DFT results

* Mg6SSe2Te3 (space group Pm, no. 6), biaxial ε∥ = -1.2%, (100) plane: PET-OMAD-S (machine-learned potential) energy relative to the unstrained cell 1.470 meV/atom, mean in-plane stress, positive in tension -0.693 GPa
* alpha-TeO2 (space group P41212), +1.2% uniaxial strain along [100]: r2SCAN energy relative to the unstrained cell 0.072 meV/atom, uniaxial stress, positive in tension 0.146 GPa
* VMoSi3Ge (space group Cm), +3% biaxial strain in the (100) plane: PET-MAD-S 1.6 (machine-learned potential) energy relative to the unstrained cell 27.19 meV/atom, mean in-plane stress, positive in tension 10.63 GPa
* ordered CuScS0.5Te1.5 (space group C2, no. 5), +1.5% biaxial (100) strain at constant perpendicular cell length: optPBE-vdW energy relative to the unstrained cell 3.374 meV/atom, mean in-plane stress, positive in tension 1.550 GPa
* Al2GaYN4 (space group Pmm2, no. 25), uniaxial [010] strain of +3.6%: r2SCAN energy relative to the unstrained cell 5.907 meV/atom, uniaxial stress, positive in tension 4.006 GPa
* Ag3RbTe2 (space group P-3m1, no. 164), biaxial ε∥ = -0.8%, (0001) plane: LDA (remark: doubtful: it relaxed to a cell whose proportions differ from the given one's by over 8%) energy relative to the unstrained cell 0.364 meV/atom, mean in-plane stress, positive in tension -0.224 GPa
* LuAl2Si2 (space group P-3m1), +1.6% biaxial strain in the (0001) plane: PET-OMat-S (machine-learned potential) energy relative to the unstrained cell 4.719 meV/atom, mean in-plane stress, positive in tension 2.441 GPa
* NiWO4 (space group P2/c), +3% biaxial strain in the (100) plane, other dimensions held: SevenNet-l3i5 (machine-learned potential) (remark: not the ground state) energy relative to the unstrained cell 19.60 meV/atom, mean in-plane stress, positive in tension 8.970 GPa
* Ge5SiN8 (space group F-43m), -0.75% biaxial strain in the (111) plane: PET-OMat-S (machine-learned potential) energy relative to the unstrained cell 2.048 meV/atom, mean in-plane stress, positive in tension -4.467 GPa
* La4Se3O4 (space group Amm2, no. 38), biaxial ε∥ = -2.4%, (010) plane: PBEsol (remark: doubtful) energy relative to the unstrained cell 11.58 meV/atom
* Zn2Cd4SeS3Te2 (space group C2, no. 5), biaxial ε∥ = -4.5%, (001) plane: r2SCAN energy relative to the unstrained cell 21.12 meV/atom, mean in-plane stress, positive in tension -2.936 GPa
* 6H-carborundum, biaxial ε∥ = +3%, (11-20) plane: PBEsol energy relative to the unstrained cell 30.56 meV/atom, mean in-plane stress, positive in tension 15.12 GPa
* Mg2SrH6 (space group P-31m, no. 162), -2.25% biaxial (11-20) strain at constant perpendicular cell length: r2SCAN energy relative to the unstrained cell 3.903 meV/atom, mean in-plane stress, positive in tension -2.232 GPa
* ordered Sn0.5Ge0.5S0.25Se0.75 (space group R3m, no. 160), uniaxial [11-20] strain of -1.5%: r2SCAN energy relative to the unstrained cell 0.813 meV/atom, uniaxial stress, positive in tension -0.652 GPa
* SnK2Se3 (space group P-1, no. 2), biaxial ε∥ = -0.5%, (001) plane: PET-OMAD-S (machine-learned potential) energy relative to the unstrained cell 0.114 meV/atom, mean in-plane stress, positive in tension -0.106 GPa
* ordered Mg0.5Cd0.5SiP2 (space group I-4, no. 82), biaxial ε∥ = -2.4%, (001) plane: LDA energy relative to the unstrained cell 7.543 meV/atom, mean in-plane stress, positive in tension -2.530 GPa
* ordered ZnSe0.5Te0.5 (space group P-4m2, no. 115), ε = +1.5% along [001], all other strain components zero: LDA energy relative to the unstrained cell 1.038 meV/atom, uniaxial stress, positive in tension 1.266 GPa
* zinc-blende InSb (space group F-43m), +4.5% biaxial strain in the (111) plane: vdW-DF3-opt1 energy relative to the unstrained cell 32.18 meV/atom, mean in-plane stress, positive in tension 3.126 GPa
* MoO3 (space group P63), +1.2% biaxial strain in the (10-10) plane: r2SCAN+SOC energy relative to the unstrained cell 2.010 meV/atom, mean in-plane stress, positive in tension 2.154 GPa
* MgHgBeS3 (space group Imm2), -4.5% biaxial strain in the (001) plane, other dimensions held: r2SCAN+rVV10 energy relative to the unstrained cell 42.76 meV/atom, mean in-plane stress, positive in tension -8.071 GPa
* ordered Ag2ZnSiSe1.5S2.5 (space group P1, no. 1), uniaxial [100] strain of +3%: r2SCAN energy relative to the unstrained cell 5.049 meV/atom, uniaxial stress, positive in tension 2.473 GPa
* Ga4HgP4Se (space group R3m, no. 160), biaxial ε∥ = +0.75%, (0001) plane: PET-MAD-S 1.6 (machine-learned potential) energy relative to the unstrained cell 1.136 meV/atom, mean in-plane stress, positive in tension 1.119 GPa
* ordered Cd0.5Hg0.5S0.5Te0.5 (space group Pmm2, no. 25), +1.6% biaxial (001) strain at constant perpendicular cell length: PBEsol energy relative to the unstrained cell 4.923 meV/atom, mean in-plane stress, positive in tension 1.620 GPa
* alpha-quartz silicon dioxide (space group P3_221, no. 154), [1-100]–[0001] shear strain: +6.75%: r2SCAN+D3(BJ) energy relative to the unstrained cell 11.31 meV/atom, shear stress 4.410 GPa
* ordered Ga0.5Al0.5N (space group R3m, no. 160), biaxial ε∥ = +2%, (10-10) plane: r2SCAN energy relative to the unstrained cell 11.21 meV/atom, mean in-plane stress, positive in tension 8.056 GPa
* Zn2MgO3 (space group I-4m2, no. 119), +2% biaxial (001) strain at constant perpendicular cell length: r2SCAN energy relative to the unstrained cell 8.399 meV/atom, mean in-plane stress, positive in tension 5.610 GPa
* AuNa4IBrCl (space group P2/m, no. 10), uniaxial [001] strain of -1.6%: PBEsol energy relative to the unstrained cell 0.539 meV/atom, uniaxial stress, positive in tension -0.401 GPa
* V2HfBaO8 (space group P-3m1, no. 164), biaxial ε∥ = +1%, (10-10) plane: BEEF-vdW energy relative to the unstrained cell 0.789 meV/atom, mean in-plane stress, positive in tension 0.900 GPa
* IrIn6 (space group P4/mmm), +3% biaxial strain in the (110) plane: r2SCAN (remark: doubtful) energy relative to the unstrained cell 6.952 meV/atom
* NbCo2Zn (space group Fm-3m), +2.4% biaxial strain in the (001) plane: LDA (remark: doubtful) energy relative to the unstrained cell 2.657 meV/atom, mean in-plane stress, positive in tension 2.985 GPa
* TiSi3C4 (space group Amm2, no. 38), +2% biaxial (001) strain at constant perpendicular cell length: GFN1-xTB (tight binding) energy relative to the unstrained cell 11.39 meV/atom, mean in-plane stress, positive in tension 7.734 GPa
* MgBi2HfO6 (space group R3), +4.5% shear strain between [11-20] and [0001]: PBEsol energy relative to the unstrained cell 3.839 meV/atom, shear stress 2.029 GPa